L21 YPd2In, after r2SCAN structural relaxation by HSE06 + Boltzmann transport with a constant relaxation time (remark: the same calculation in r2SCAN missed its lab check on Hall coefficients for a constant mean free path; the lattice has imaginary phonons at 295 K in one or more functionals; the mean Hall coefficient's sign depends on the scattering that is assumed) => ordinary Hall effect (OHE) coefficient at 295 K (weak field, negative for electrons) -0.060 ×10⁻¹⁰ m³/C
a-Al2O3 with an OH site density of 7.2 sites/nm², reaction Mo(CO)6 → Mo(CO)5* + CO at a full inhibitor layer of 1-octanethiol (bound by OctSH + OH* → C8H17S* + H2O; 4.5 per nm²), at a gas pressure of 10 Pa, in a 1.11 nm² simulation cell by transition-state theory on ωB97M-V//r2SCAN+rVV10 (remark: not checked against measurements; from a constrained structure, not a true saddle; one patch of a glass that a learned potential made; the slab has a lower form; with estimated vibrations) => log10 of the forward rate constant from the adsorbed state (s⁻¹) at 250 °C -32.6
the Σ17 (334)[1-10] symmetric tilt grain boundary in bcc Fe by r2SCAN meta-GGA (remark: this method missed its lab check; r2SCAN probably overstates its magnetism) => interfacial energy of the grain boundary 1.325 J/m^2, grain boundary excess volume per unit area 0.22 Å
AlH(CH3)Cl/NiAl(110) with mixed Al/Ni termination by r2SCAN+rVV10//rev-vdW-DF2 (remark: the same calculation in rev-vdW-DF2 missed its lab check on binding energies) => adsorption Gibbs free energy ΔG_ads(T, p) at T = 200 °C and p = 10 Pa, harmonic approximation -0.95 eV, adsorption Gibbs free energy ΔG_ads(T, p) at T = 300 °C and p = 10 Pa, harmonic approximation -0.68 eV, adsorption Gibbs free energy ΔG_ads(T, p) at T = 400 °C and p = 10 Pa, harmonic approximation -0.42 eV
wurtzite AlN (space group P63mc), C on N's site next to Ge on Al's site, in its lowest form at each charge by r2SCAN meta-GGA (remark: not checked against measurements) => P_min (q = 0), lowest principal value of the elastic dipole tensor Pij (P > 0 for expansion) 5.0 eV, second-largest principal component of the elastic dipole tensor for charge state 0 (positive if the defect expands the lattice) 5.3 eV, largest principal value of the elastic dipole tensor in charge state 0 (positive for lattice expansion) 6.0 eV
gas-phase reaction TeH(NCO) → TeH + NCO by a collision-limit estimate on CCSD(T)//PBE0-D3(BJ) (remark: not checked against measurements; spin-orbit coupling is treated only roughly) => log₁₀ of the upper-bound high-pressure-limit rate coefficient in s⁻¹ at 200 °C -9.1, log₁₀ of the upper-bound high-pressure-limit rate coefficient in s⁻¹ at 300 °C -4.6, log₁₀ of the upper-bound high-pressure-limit rate coefficient in s⁻¹ at 400 °C -1.4
Si(100)-(2×1), with one OH and one H on each dimer, and every OH on the same side of the row, reaction O-H* + Ru(EtCp)2 → O-Ru(EtCp)* + EtCpH (Ru(EtCp)2 = bis(ethylcyclopentadienyl)ruthenium) at a full inhibitor layer of (dimethylamino)trimethylsilane (bound by SiMe3(NMe2) + H* → SiC3H9* + C2H7N; 3.4 per nm²), less one molecule per cell,, 1.18 nm² cell by optB88-vdW//r2SCAN+rVV10 (remark: not checked against measurements) => reaction energy to the adsorbed products, relative to the separated reactants 0.97 eV
the gas-phase oxidative addition Ir(acac)(CO)2 + SiH2Cl2 → IrH(SiHCl2)(acac)(CO)2, acac: acetylacetonate by transition-state theory with Eckart tunneling on ωB97M-V//ωB97X-D3(BJ) (remark: this method missed its lab check on rates; may be far slower at low pressure) => log10 of the reaction efficiency k/k_coll at 100 °C in the high-pressure limit -12.5, log10 of the reaction efficiency k/k_coll at 200 °C in the high-pressure limit -11.1, log10 of the reaction efficiency k/k_coll at 300 °C in the high-pressure limit -10.2, log10 of the reaction efficiency k/k_coll at 400 °C in the high-pressure limit -9.5
Pt2Al (space group No. 51), r²SCAN geometry, b < c < a setting by r2SCAN + spin-orbit coupling => average Fermi velocity 2.86 ×10⁵ m/s
pair of neutral Sc and Sr atoms in vacuum, unrestricted formalism, lowest electronic state obtained by scalar-relativistic r2SCAN (remark: spin-contaminated, so the true ground state's may differ) => Nα − Nβ at R = 0.35 Å 1, Nα − Nβ at R = 2.6 Å 1, Nα − Nβ at R = 2.8 Å 1, Nα − Nβ at R = 3 Å 1
wz-GaN with a cation-site Gd concentration of 8.33%, (0001) film, -3% epitaxial strain, one Ga44Gd4N48 SQS supercell, single-domain state by r2SCAN meta-GGA (remark: the same calculation in r2SCAN+rVV10 missed its lab check) => d33,f along the film normal 1.19 pm/V
pristine monoclinic HfO2(-111), F atom (in C5HF6O2; bonded to C; F-C 1.34 Å; one of 3 alike) of reacted hexafluoroacetylacetone (enol) (split into C5HF6O2 (on Hf) and H (on O)), adsorbed at an areal density of 0.76/nm² by r2SCAN+rVV10 (remark: other products may be lower) => height z (z = 0 at the top heavy atom of the adsorbate-free surface) 2.5 Å
*CH3CHCH2 → *CH3CHCH + *H on the Hf/N-terminated HfN(100) facet by rev-vdW-DF2 (remark: not checked against measurements; the program warned about an electronic state) => ΔrE for separately adsorbed species 0.17 eV
SiC(a) → C(a) + Si(a) over the Al/Ir-terminated IrAl(110) facet by optB88-vdW//rev-vdW-DF2 (remark: the same calculation in rev-vdW-DF2 missed its lab check) => intrinsic activation energy of the surface step, from the adsorbed reactant 0.55 eV
NiAs-type CuSn (space group No. 194) by RPBE + Boltzmann transport with electron-phonon scattering (remark: the same calculation in r2SCAN missed its lab check on Hall coefficients for a constant mean free path) => 295 K ordinary Hall coeff. (low field, B along a, − for electrons, + for holes) -0.611 ×10⁻¹⁰ m³/C, ordinary Hall coefficient R0 in the low-field limit (T = 295 K, H ∥ c, negative for electrons) -1.03 ×10⁻¹⁰ m³/C, direction-averaged ordinary low-field Hall coefficient RH at 295 K (negative for electrons) -0.750 ×10⁻¹⁰ m³/C, lattice-scattering-limited Hall mobility at 295 K based on averages over directions 11 cm² V⁻¹ s⁻¹
Ti_2/TiC(100) (clean surface), most stable cluster geometry obtained, surface reaction not included by r2SCAN+rVV10 (remark: this method missed its lab check) => binding energy per atom relative to isolated adatoms (positive = bound) 0.12 eV, dissociation energy for loss of one atom as an isolated adatom 0.23 eV, energy per atom relative to the bulk metal 0.97 eV, energy released per atom on forming the adsorbed cluster from free gas-phase atoms (positive if exothermic) 3.90 eV
gas-phase reaction AlH2(NMe2) → AlH2 + NMe2 by PBE0-D3(BJ) (remark: not checked against measurements) => bond dissociation energy at 298 K (as an enthalpy) 378.1 kJ/mol, ΔS of reaction at T = 298 K and p = 1 bar 180 J/(mol K)
amorphous In-Ga-Zn-O (In:Ga:Zn = 5:1:6), Zn atom (bonded to 4 O at 1.93 to 2.11 Å), defect-free, melt-quenched sample 2 by LAK on r2SCAN geometries (remark: such values missed their lab check; a learned potential made the glass) => ⁶⁷Zn NQCC (C_Q) -21.9 MHz
zinc-blende AlAs (space group F-43m) by HSE06 (partly with r2SCAN force constants) + 3- and 4-phonon and isotope scattering (remark: not checked against measurements) => ⟨τph⁻¹⟩ (0.5 THz, 300 K) 0.98 ns⁻¹, ⟨τph⁻¹⟩ (1 THz, 300 K) 3.2 ns⁻¹, ⟨τph⁻¹⟩ (1.5 THz, 300 K) 4.4 ns⁻¹, ⟨τph⁻¹⟩ (2 THz, 300 K) 7.2 ns⁻¹, ⟨τph⁻¹⟩ (3 THz, 300 K) 19 ns⁻¹, ⟨τph⁻¹⟩ (4 THz, 300 K) 47 ns⁻¹
V_O + 2 Cl near the amorphous SiO2/amorphous InGaZnO4 interface, model 2, within non-crystalline InGaZnO4, 1.2 Å from interface no. 1 by HISS (remark: one site in one model; includes a wider rearrangement of the stack; not checked against measurements) => binding energy against dissociation into 2 free Cl atoms (positive = bound), with charge +1 conserved 4.18 eV, binding energy against dissociation into 2 free Cl atoms (positive = bound), with charge 0 conserved 5.84 eV, total binding energy with respect to 2 isolated Cl atoms (positive = stable), Fermi level at the a-InGaZnO4 conduction band edge 5.84 eV
3C-SiC, C-site Nb, q = +1, Nb relaxed off-site, no electron–phonon scattering, defect density 1e20 cm⁻³ by PBEsol (partly with r2SCAN force constants) + T-matrix and Boltzmann transport (remark: the same calculation in r2SCAN missed its lab check on dopants that give free carriers; may not be converged in the phonon mesh; from a small supercell, whose images affect the defect strongly) => phonon thermal conductivity at room temperature with the defect's mass mismatch but unchanged force constants 197 W/(m·K)
anatase-type TiO2 with a clean exposed (101) plane, ordered monolayer of the sulfonic acid C12H26O3S (R-SO3H → RSO3* + H*, R = dodecyl, H* on a surface anion) by optB88-vdW on rev-vdW-DF2 geometries (remark: this kind of calculation missed its lab check) => most stable coverage by energy per molecule (among 2.58, 3.45 and 5.17) 2.58 molecules/nm²
the gas-phase reaction CH3CH(CH3)CH(CH3)CH3 → 2 CH3CHCH3 by a collision-limit estimate on PBE0-D3(BJ) with Lindemann falloff (remark: not checked against measurements) => log10 of the upper-bound rate coefficient in s⁻¹ (300 °C, 100 Pa N2 buffer gas) -8.8
HfC (space group No. 225), neutral vacancy on the Hf sublattice, reconstructed, host C atoms displaced from their lattice sites, Hf chemical potential referenced to elemental Hf by r2SCAN meta-GGA (remark: not checked against measurements) => formation energy 9.20 eV